Relaxed structures from a DFT study of these cases:
- an inhibitor layer of aniline (bound by aniline + OH* → C6H6N* + H2O) on GaN(0001), with OH on three in four of the top Ga atoms and H2O on the rest
- a full inhibitor layer of aniline (bound by aniline + OH* → C6H6N* + H2O) on GaN(0001), with OH on three in four of the top Ga atoms and H2O on the rest

They can include metastable forms and reference structures, such as a clean host or a free molecule. Learned potentials proposed many of the starting structures, and made any amorphous part.

A slab (Ga48H24N48O12), relaxed in r2SCAN+rVV10 with the first 57 atoms held:
132
Lattice="11.0056 0 0 -5.5028 9.5311 0 0 0 32.5" pbc="T T F"
H 1.828 0.011 6
H -0.904 1.588 6.001
H 1.827 3.166 6.001
H 7.331 3.188 6
H 4.599 4.765 6.001
H 7.33 6.343 6
H 1.828 6.365 6.001
H -0.904 7.942 6.001
H 1.828 9.52 6.001
N 7.339 0.003 7.021
N 4.586 1.588 6.954
N 10.085 1.588 7.021
N 1.836 3.18 7.021
N 7.339 3.174 7.02
N -0.917 4.766 6.954
N 4.582 4.765 7.021
N -3.667 6.357 7.02
N 1.836 6.351 7.021
N -0.921 7.942 7.021
N 4.586 7.943 6.954
N -3.667 9.528 7.02
Ga 3.708 0.068 7.604
Ga 0.917 1.588 7.64
Ga 6.341 1.589 7.604
Ga 3.708 3.109 7.604
Ga -1.795 3.245 7.604
Ga 0.839 4.766 7.604
Ga 6.42 4.765 7.64
Ga -1.795 6.286 7.604
Ga 3.708 6.422 7.604
Ga 0.917 7.943 7.641
Ga 6.342 7.943 7.604
Ga 3.708 9.463 7.604
N 3.668 0 9.56
N 9.171 0 9.56
N 0.917 1.589 9.56
N 6.42 1.589 9.56
N -1.834 3.177 9.56
N 3.668 3.177 9.56
N 0.917 4.766 9.56
N 6.42 4.766 9.56
N -1.834 6.354 9.56
N 3.668 6.354 9.56
N -4.586 7.943 9.56
N 0.917 7.943 9.56
Ga 1.834 0 10.198
Ga 7.337 0 10.198
Ga -0.917 1.589 10.198
Ga 4.586 1.589 10.198
Ga 1.834 3.177 10.198
Ga 7.337 3.177 10.198
Ga -0.917 4.766 10.198
Ga 4.586 4.766 10.198
Ga -3.669 6.354 10.198
Ga 1.834 6.354 10.198
Ga -0.917 7.943 10.198
Ga 4.586 7.943 10.198
N 7.33 0.004 12.15
N -0.911 1.599 12.135
N 1.837 3.17 12.14
N 7.338 3.169 12.149
N -0.923 4.775 12.143
N 4.59 4.768 12.138
N 7.337 6.347 12.141
N 1.832 6.35 12.129
N -0.919 7.939 12.143
N 4.585 7.956 12.133
N -3.666 9.524 12.136
N 4.587 1.587 12.157
Ga 9.175 0.016 12.776
Ga 0.92 1.574 12.783
Ga 6.415 1.593 12.82
Ga -1.828 3.186 12.799
Ga 3.672 3.18 12.781
Ga 0.911 4.762 12.775
Ga 6.426 4.76 12.789
Ga -1.84 6.357 12.813
Ga 3.668 6.368 12.762
Ga 0.915 7.932 12.778
Ga 6.418 7.936 12.785
Ga -1.837 9.524 12.803
N 9.173 0.036 14.72
N 0.931 1.57 14.717
N -1.822 3.193 14.734
N 3.674 3.197 14.742
N 6.416 4.747 14.725
N 0.915 4.753 14.713
N 3.673 6.382 14.69
N 0.928 7.918 14.713
N 6.407 7.93 14.717
N -1.84 9.517 14.745
N 6.409 1.584 14.809
N -1.85 6.363 14.77
Ga 1.826 3.17 15.289
Ga 4.59 4.797 15.287
Ga 1.843 9.508 15.292
Ga -0.903 1.616 15.378
Ga 4.552 1.583 15.402
Ga 7.358 3.195 15.42
Ga -0.917 4.774 15.41
Ga 1.851 6.328 15.353
Ga 7.308 6.351 15.394
Ga -0.906 7.94 15.39
Ga 4.586 7.966 15.352
Ga -3.682 9.508 15.398
O 4.157 1.679 17.207
O -0.789 1.868 17.203
O 1.96 2.921 17.206
O 7.464 3.488 17.215
O -0.646 5.041 17.206
O 4.489 5.061 17.205
O 2.1 6.119 17.168
O 6.97 6.349 17.21
O -0.619 8.133 17.21
O 4.305 8.098 17.176
O 1.914 9.209 17.22
O -3.938 9.454 17.216
H 2.824 2.342 17.36
H 3.606 5.536 17.386
H 2.769 8.715 17.432
H 1.163 2.43 17.499
H 1.343 5.625 17.525
H 5.255 5.641 17.452
H 1.112 8.667 17.456
H 4.154 0.799 17.611
H -0.559 1.037 17.635
H 8.022 2.829 17.645
H 7.361 5.535 17.574
H -0.754 7.277 17.643
H 5.135 8.307 17.624
H -3.613 8.614 17.57
H -1.033 4.331 17.729

A slab (C18Ga48H39N51O9), relaxed in r2SCAN+rVV10 with the first 57 atoms held:
165
Lattice="11.0056 0 0 -5.5028 9.5311 0 0 0 32.5" pbc="T T F"
H 1.828 0.011 6
H -0.904 1.588 6.001
H 1.827 3.166 6.001
H 7.331 3.188 6
H 4.599 4.765 6.001
H 7.33 6.343 6
H 1.828 6.365 6.001
H -0.904 7.942 6.001
H 1.828 9.52 6.001
N 7.339 0.003 7.021
N 4.586 1.588 6.954
N 10.085 1.588 7.021
N 1.836 3.18 7.021
N 7.339 3.174 7.02
N -0.917 4.766 6.954
N 4.582 4.765 7.021
N -3.667 6.357 7.02
N 1.836 6.351 7.021
N -0.921 7.942 7.021
N 4.586 7.943 6.954
N -3.667 9.528 7.02
Ga 3.708 0.068 7.604
Ga 0.917 1.588 7.64
Ga 6.341 1.589 7.604
Ga 3.708 3.109 7.604
Ga -1.795 3.245 7.604
Ga 0.839 4.766 7.604
Ga 6.42 4.765 7.64
Ga -1.795 6.286 7.604
Ga 3.708 6.422 7.604
Ga 0.917 7.943 7.641
Ga 6.342 7.943 7.604
Ga 3.708 9.463 7.604
N 3.668 0 9.56
N 9.171 0 9.56
N 0.917 1.589 9.56
N 6.42 1.589 9.56
N -1.834 3.177 9.56
N 3.668 3.177 9.56
N 0.917 4.766 9.56
N 6.42 4.766 9.56
N -1.834 6.354 9.56
N 3.668 6.354 9.56
N -4.586 7.943 9.56
N 0.917 7.943 9.56
Ga 1.834 0 10.198
Ga 7.337 0 10.198
Ga -0.917 1.589 10.198
Ga 4.586 1.589 10.198
Ga 1.834 3.177 10.198
Ga 7.337 3.177 10.198
Ga -0.917 4.766 10.198
Ga 4.586 4.766 10.198
Ga -3.669 6.354 10.198
Ga 1.834 6.354 10.198
Ga -0.917 7.943 10.198
Ga 4.586 7.943 10.198
N 4.594 1.597 12.143
N 10.08 1.589 12.134
N 1.843 3.17 12.127
N -0.919 4.763 12.138
N 7.33 6.346 12.143
N 1.842 6.364 12.145
N -0.917 7.932 12.138
N -3.664 9.526 12.127
N 1.828 9.529 12.134
N 7.329 3.189 12.155
N 4.583 4.769 12.151
N 4.591 7.942 12.157
Ga 3.676 0.003 12.768
Ga 9.16 0.001 12.785
Ga 0.916 1.582 12.759
Ga 6.428 1.586 12.793
Ga -1.836 3.178 12.796
Ga 3.67 3.178 12.8
Ga 0.922 4.761 12.759
Ga 6.406 4.775 12.818
Ga -1.842 6.345 12.786
Ga 3.673 6.354 12.811
Ga -4.572 7.943 12.794
Ga 0.913 7.948 12.794
N 3.685 0.003 14.689
N 9.14 0.001 14.725
N 0.91 1.573 14.669
N 6.436 1.581 14.745
N 9.168 3.177 14.746
N 0.929 4.751 14.677
N -1.848 6.332 14.736
N -4.551 7.95 14.746
N 0.906 7.955 14.738
N 3.666 3.179 14.757
N 6.391 4.795 14.782
N 3.674 6.358 14.784
Ga -0.908 1.576 15.347
Ga 1.796 3.154 15.334
Ga 1.809 6.338 15.344
Ga -0.939 7.942 15.348
Ga 4.604 7.97 15.344
Ga 1.857 0.037 15.358
Ga 7.322 0.002 15.401
Ga 4.588 1.567 15.355
Ga 7.336 3.181 15.376
Ga -0.893 4.757 15.351
Ga 4.558 4.762 15.428
Ga -3.65 6.373 15.403
O 2.034 0.27 17.167
O 10.211 1.353 17.156
O 4.816 1.682 17.183
O 1.603 3.103 17.172
O 7.17 3.341 17.187
O -0.724 4.979 17.162
O 1.698 6.354 17.169
O -1.231 8.011 17.152
O 4.703 8.049 17.18
H 3.088 4.399 17.42
H 6.773 5.117 17.438
H 0.862 5.899 17.397
N 6.925 6.145 17.425
H 1.651 8.12 17.43
H 3.053 8.91 17.449
H 5.058 8.934 17.395
N 2.033 9.09 17.416
H -0.016 1.835 17.47
H 1.945 2.234 17.459
H 6.609 2.628 17.527
H 4.347 3.373 17.47
H -0.278 4.212 17.55
N 4.12 4.388 17.458
H 6.019 6.645 17.467
H -1.164 7.129 17.548
H -2.796 9.162 17.463
H 4.339 1 17.669
H 8.828 1.541 18.644
H 3.263 6.655 18.588
C 7.173 0.189 18.678
C -3.394 6.459 18.669
H -2.45 4.545 18.767
C 4.476 4.91 18.774
H -4.318 8.384 18.874
H -0.055 8.475 18.964
C 7.982 1.184 19.216
C 3.933 6.106 19.228
H 5.673 3.193 19.286
C -2.575 5.501 19.254
C -3.641 7.664 19.313
C 0.577 9.241 19.393
C 5.287 4.15 19.61
C 7.697 1.69 20.479
C -1.946 5.786 20.459
C 4.24 6.562 20.503
C -3.015 7.936 20.522
C 5.801 0.231 20.65
H 3.814 7.5 20.843
H 8.334 2.464 20.893
C 5.59 4.619 20.884
H -1.296 5.044 20.908
H -3.213 8.878 21.019
C -2.156 7.004 21.094
C 6.611 1.215 21.204
H -0.555 9.382 21.199
C 5.078 5.827 21.333
H 6.236 4.028 21.521
H -1.666 7.217 22.037
H 6.394 1.606 22.19
H 5.326 6.191 22.322

A slab (C12Ga48H34N50O10), relaxed in r2SCAN+rVV10 with the first 57 atoms held:
154
Lattice="11.0056 0 0 -5.5028 9.5311 0 0 0 32.5" pbc="T T F"
H 1.828 0.011 6
H -0.904 1.588 6.001
H 1.827 3.166 6.001
H 7.331 3.188 6
H 4.599 4.765 6.001
H 7.33 6.343 6
H 1.828 6.365 6.001
H -0.904 7.942 6.001
H 1.828 9.52 6.001
N 7.339 0.003 7.021
N 4.586 1.588 6.954
N 10.085 1.588 7.021
N 1.836 3.18 7.021
N 7.339 3.174 7.02
N -0.917 4.766 6.954
N 4.582 4.765 7.021
N -3.667 6.357 7.02
N 1.836 6.351 7.021
N -0.921 7.942 7.021
N 4.586 7.943 6.954
N -3.667 9.528 7.02
Ga 3.708 0.068 7.604
Ga 0.917 1.588 7.64
Ga 6.341 1.589 7.604
Ga 3.708 3.109 7.604
Ga -1.795 3.245 7.604
Ga 0.839 4.766 7.604
Ga 6.42 4.765 7.64
Ga -1.795 6.286 7.604
Ga 3.708 6.422 7.604
Ga 0.917 7.943 7.641
Ga 6.342 7.943 7.604
Ga 3.708 9.463 7.604
N 3.668 0 9.56
N 9.171 0 9.56
N 0.917 1.589 9.56
N 6.42 1.589 9.56
N -1.834 3.177 9.56
N 3.668 3.177 9.56
N 0.917 4.766 9.56
N 6.42 4.766 9.56
N -1.834 6.354 9.56
N 3.668 6.354 9.56
N -4.586 7.943 9.56
N 0.917 7.943 9.56
Ga 1.834 0 10.198
Ga 7.337 0 10.198
Ga -0.917 1.589 10.198
Ga 4.586 1.589 10.198
Ga 1.834 3.177 10.198
Ga 7.337 3.177 10.198
Ga -0.917 4.766 10.198
Ga 4.586 4.766 10.198
Ga -3.669 6.354 10.198
Ga 1.834 6.354 10.198
Ga -0.917 7.943 10.198
Ga 4.586 7.943 10.198
N 4.598 1.589 12.14
N 10.081 1.59 12.139
N 1.832 3.168 12.119
N -0.923 4.763 12.143
N 4.586 4.768 12.14
N 1.835 6.363 12.137
N 7.332 6.354 12.141
N 4.595 7.955 12.147
N -3.658 9.527 12.135
N 1.824 9.526 12.144
N 7.333 3.179 12.157
N -0.915 7.932 12.15
Ga 3.68 0.004 12.789
Ga 9.159 0.005 12.791
Ga 0.916 1.581 12.77
Ga 6.423 1.583 12.812
Ga -1.834 3.177 12.809
Ga 3.66 3.169 12.765
Ga 0.921 4.758 12.76
Ga 6.418 4.773 12.795
Ga -1.845 6.344 12.796
Ga 3.672 6.368 12.77
Ga -4.573 7.948 12.802
Ga 0.915 7.941 12.807
N 3.699 0.011 14.723
N 9.138 0.007 14.733
N 0.917 1.576 14.681
N 3.651 3.173 14.697
N 0.931 4.752 14.676
N 6.402 4.791 14.745
N 3.679 6.378 14.714
N 6.425 1.577 14.779
N 9.17 3.177 14.767
N -1.86 6.33 14.751
N 0.917 7.931 14.766
N -4.561 7.957 14.757
Ga 4.552 4.764 15.266
Ga 1.84 6.319 15.334
Ga 1.858 0.038 15.378
Ga -0.899 1.575 15.364
Ga 4.568 1.606 15.388
Ga 1.808 3.163 15.355
Ga 7.333 3.186 15.392
Ga -0.887 4.763 15.367
Ga -3.671 6.372 15.412
Ga -0.939 7.932 15.361
Ga 4.59 7.967 15.353
Ga 1.824 9.524 15.41
O 2.045 0.249 17.184
O 10.227 1.298 17.166
O 4.64 2.059 17.182
O 1.625 3.111 17.185
O 7.174 3.412 17.196
O 4.203 4.761 17.188
O -0.63 4.988 17.168
O 2.037 6.157 17.174
O -1.118 7.947 17.177
O 4.589 7.993 17.197
H 3.31 5.257 17.342
H 6.756 5.116 17.433
N 6.869 6.154 17.422
H 4.93 8.88 17.428
H 0.01 1.756 17.49
H 1.992 2.258 17.477
H 6.457 2.847 17.527
H 4.121 3.813 17.458
H -0.183 4.208 17.53
H 1.242 5.691 17.487
H 5.943 6.611 17.458
H -1.064 7.046 17.533
H 1.425 8.199 17.49
H 2.918 8.798 17.54
N 1.926 9.092 17.454
H -2.758 9.179 17.49
H 4.465 1.35 17.811
C 7.041 0.327 18.636
H 8.764 1.591 18.568
H -2.397 4.65 18.735
C -3.451 6.506 18.653
H -4.459 8.388 18.867
H -0.252 8.712 18.955
C 7.859 1.345 19.106
C -2.568 5.598 19.224
C -3.742 7.703 19.296
C 0.373 9.518 19.318
C 7.483 2.049 20.244
C -1.916 5.929 20.405
C 5.511 0.703 20.452
C -3.092 8.02 20.481
H 8.115 2.855 20.6
H -1.213 5.227 20.838
C 6.307 1.743 20.916
H 4.6 0.433 20.973
C -2.164 7.144 21.032
H -3.324 8.956 20.976
H 6.02 2.302 21.797
H -1.65 7.398 21.952
